Simulation summary

Mg8Hg3SnSe12 (P1), (1-14) surface | r²SCAN | specific surface energy 0.37 J/m²
chalcopyrite CuAlS2(102) | r²SCAN+rVV10 | specific surface energy 0.86 J/m²